{"compound": "Pm2Si2Y", "space_group": "#127", "system": "compare: mixture", "method": "PBEsol", "remark": "4f moments left out", "maximum local magnetic moment (PBEsol) [μB]": 0.00}